Computed values

At the HSE06 + SOC level, electrons in C10H10LiNO3 (C2) shows a highest power factor over relaxation time (300 K) of 13 ×10¹⁰ W/(m K² s), a highest power factor over relaxation time (600 K) of 16 ×10¹⁰ W/(m K² s) and a highest power factor over relaxation time (900 K) of 16 ×10¹⁰ W/(m K² s).